Calculated properties

According to DD-PBE0 on HSE06 geometries, the Sc_Ga-N_i associate in GaN (gallium mononitride) (charge state +1, S = 1, approximately Cs symmetry) (remark: such values missed their lab check; not corrected for spin contamination; values under 150 MHz may be the supercell's) has a spin-spin contribution to the zero-field splitting D of 17985 MHz and a magnitude of the zero-field splitting parameter E (spin-spin contribution only) of 122 MHz.
According to DD-PBE0 on HSE06 geometries, the Nb_Zr-Sr_Zr associate in monoclinic zirconium(IV) oxide (P21/c) (charge 0, spin 1/2, about C1 symmetry, nucleus: O with 2 Zr at 2.04 to 2.10 Å, 1 O at 2.09 Å and 1 Sr at 2.38 Å, with the most spin) (remark: this charge is never the stable one) has an isotropic part of the ¹⁷O hyperfine tensor of -51.6 MHz, a ¹⁷O dipolar hyperfine coupling T (A∥ = a_iso + 2T) of -85.9 MHz, a ¹⁷O CQ of -8.50 MHz and an atomic spin population (Voronoi partitioning) of 0.529 electrons.
At the r²SCAN + T-matrix and Boltzmann transport level, the point defect Mg_i in zincblende aluminum monophosphide (defect charge +2, concentration 1e20 cm⁻³, carrier-phonon scattering not included) (remark: this method missed its lab check on dopants that give free carriers; the defect's scattering is probably a little low) shows a thermal conductivity (lattice part, 200 K) of 97.0 W/(m·K), a thermal conductivity (lattice part, 400 K) of 47.9 W/(m·K) and a thermal conductivity (lattice part, 600 K) of 32.6 W/(m·K).
At the LAK on r²SCAN geometries level, a Zn atom (bonded to 4 O; 2.99 Å from the defect) at an O vacancy holding two H (charge +2; as one H on metal and a hydroxyl; the missing O was bonded to 2 In and 2 Zn; nearest metals In at 2.1 Å, Zn at 2.1 Å, Zn at 2.4 Å, In at 2.8 Å and Zn at 3.0 Å) in amorphous indium zinc oxide with an atomic In:Zn ratio of 1:2 (remark: such values missed their lab check; a learned potential made the glass) shows a nuclear quadrupole coupling constant C_Q of ⁶⁷Zn of 31.0 MHz.
At the r²SCAN with half a core hole level, an O atom (neighbours Ga at 1.94 Å (which has 5 O), In at 2.11 Å (5 O), In at 2.13 Å (5 O)) in amorphous 4:1:1 indium-gallium-zinc oxide (sample 5, generated by quenching, no defect introduced, smeared by 1 eV, energy axis anchored to the peak position measured for ZnO) (remark: not checked against measurements; a learned potential made the glass) shows an O K-edge XAS peak cross-section (1st of 4 peaks) of 0.85 Mb, a X-ray absorption cross-section σ at the 2nd of 4 O K-edge peaks of 0.84 Mb, an oxygen K-edge X-ray absorption cross section at peak 3 of 4 of 0.85 Mb and an O K-edge absorption cross section at the 4th of 4 peaks of 0.47 Mb.
At the rev-vdW-DF2 level, Al/Ru-terminated RuAl(110) with adsorbed CH2CHCHCO shows a nearest-neighbour C_ads–Ru_surf distance of 2.04 Å, a nearest-neighbour C_ads–Al_surf distance of 2.30 Å, a nearest-neighbour O_ads–Al_surf distance of 1.88 Å, a d_max(C-H) within the adsorbate of 1.13 Å, a maximum C-C bond length within the adsorbate of 1.46 Å and a length of the C–O bond in the adsorbed state of 1.34 Å.
According to rev-vdW-DF2, SiH2CH3 adsorbed on Si-terminated NbSi2(10-12) precovered with 16.9 Nb per nm² (1.53 nm² cell) (remark: the surface itself rearranges; the layer rearranges into a lower form than its reference; an adsorbed state may be short-lived; the layer is metastable) has a nearest-neighbour C_ads–Nb_surf distance of 2.69 Å, a nearest-neighbour H_ads–Nb_surf distance of 1.97 Å, a nearest-neighbour Si_ads–Nb_surf distance of 2.56 Å, a d_max(C-H) within the adsorbate of 1.13 Å, a length of the C–Si bond in the adsorbed state of 1.94 Å and a d_max(Si-H) within the adsorbate of 1.75 Å.
According to r²SCAN+rVV10, a wurtzite ZnO (0001) slab model (space group P63mc, 6 cation layers, no substrate) (cell: 2×2, cell area: 36 Å², adsorbates per cell: 1 × (F⁻ on positive face + H⁺ on negative face)) (remark: not checked against measurements) has an expansion (+) or contraction (−) of the 1–2 cation layer spacing relative to bulk (numbering starts at the face the polarization points toward) of -3.7 %, an expansion (+) or contraction (−) of the 2–3 cation layer spacing relative to bulk (numbering starts at the face the polarization points toward) of -2.3 %, an expansion (+) or contraction (−) of the 3–4 cation layer spacing relative to bulk (numbering starts at the face the polarization points toward) of -2.1 %, an expansion (+) or contraction (−) of the 4–5 cation layer spacing relative to bulk (numbering starts at the face the polarization points toward) of -2.0 % and an expansion (+) or contraction (−) of the 5–6 cation layer spacing relative to bulk (numbering starts at the face the polarization points toward) of -1.8 %.
According to r2SCAN meta-GGA, an O atom (bonded to 2 In and 2 Zn; 2.86 Å from the defect) at an O vacancy holding one H (charge -1; as H on metal; the missing O was bonded to 2 In and 2 Zn; nearest metals Zn at 1.9 Å, In at 1.9 Å, Zn at 2.1 Å, In at 2.4 Å and Zn at 2.7 Å) in amorphous indium zinc oxide with an atomic In:Zn ratio of 1:3 (remark: such values missed their lab check; a learned potential made the glass; it may ionize in a larger cell; metals trap two of the electrons, and in HSE06 such forms are almost never as stable as charge +1) has a ¹⁷O quadrupolar coupling constant C_Q of 2.10 MHz and a quadrupolar asymmetry parameter ηQ of 0.76.
At the RPBE on rescaled r²SCAN geometries level, one additional N atom incorporated in an amorphous W36Si14N50 matrix (ensemble average over cells, strongest binding site half occupied when equilibrated with ideal N2 gas) (remark: not checked against measurements; the glass itself settled at a site, which makes this unsure; a learned potential made the glass) shows a base-10 logarithm of the gas pressure in bar at 25 °C of -21.4, a base-10 logarithm of the gas pressure in bar at 100 °C of -15.2 and a base-10 logarithm of the gas pressure in bar at 400 °C of -4.4.
According to r²SCAN+rVV10 with HSE06 band edges, the point defect Zr_Cd in CdTe (cadmium(II) telluride) (dopant-favourable growth limit, (Δμ_Zr, Δμ_Cd) = (-1.17, 0) eV with respect to the elements) (remark: not checked against measurements) has a defect formation energy of the +2 charge state for EF at the valence band edge of -0.34 eV, a defect formation energy of the +1 charge state for EF at the valence band edge of 0.55 eV, a defect formation energy of the 0 charge state for EF at the valence band edge of 2.02 eV and a formation energy with the Fermi level at midgap of 1.24 eV.
According to r²SCAN ΔSCF, an O atom (neighbours Ga at 1.84 Å (which has 4 O), Ga at 1.86 Å (4 O), In at 2.14 Å (5 O); 2.4 Å from the defect) at interstitial H (charge -1; as H on metal; nearest metals Ga at 1.9 Å, In at 1.9 Å, Ga at 3.0 Å, Ga at 3.2 Å and Ga at 3.3 Å) in amorphous 2:3:1 indium-gallium-zinc oxide (remark: not checked against measurements; a learned potential made the glass; usually not the lowest form at this charge; without the cell's charged background, about 0.2 eV higher per unit of positive charge) has an EB(O 1s) − ⟨EB(O 1s, defect-free film)⟩ of -0.32 eV.
According to rev-vdW-DF2 with spin-orbit coupling, 2L MoSSe (SMoSe–SeMoS, AbA BcB stacking) (biaxial strain ε = -4%, site order: bottom to top, uppercase = anion) (remark: not checked against measurements) has a valence band splitting at the K point (top two bands) of 30 meV and a site-averaged interlayer electrostatic potential difference φ_upper − φ_lower of -19.6 mV.
According to HSE06 ΔSCF on r²SCAN+rVV10 geometries, a surface Hf atom (bonded to 6 O, and to S of the adsorbate; 1.1 Å below the adsorbate-free surface's top heavy atom) beside intact adsorbed EtSH on hydroxylated monoclinic HfO2(001) surface (7.6 bridging OH/nm²) (surface coverage 0.95 nm⁻²) (remark: its lab check passed, but had no case like this; its calibration, in a metal, may not carry over; less sure for a transition metal in a compound) has an EB(Hf 4f7/2) (adsorbate-free surface E_vac = 0, calibrated to one experimental line) of 21.33 eV.
According to transition-state theory on rev-vdW-DF2//r²SCAN+rVV10, the reaction MoCl5 → MoCl4* + Cl* (dissociative adsorption) on bare Ag(111) (1.15 nm² cell) (remark: r2SCAN+rVV10 missed its lab check on barriers) has a log10 of the rate constant in s⁻¹ from the adsorbed state at 100 °C of 7.7, a log10 of the rate constant in s⁻¹ from the adsorbed state at 200 °C of 8.8, a log10 of the rate constant in s⁻¹ from the adsorbed state at 300 °C of 9.5 and a log10 of the rate constant in s⁻¹ from the adsorbed state at 400 °C of 10.0.
According to r2SCAN meta-GGA, Hf at the (11-21)[1-100] symmetric tilt grain boundary in hcp Ru (substituting on the most open Ru site, one solute atom per 0.84 nm²) (remark: this method missed its lab check) has an impurity segregation energy with respect to the substitutional position in bulk Ru (negative = attractive) of -0.50 eV.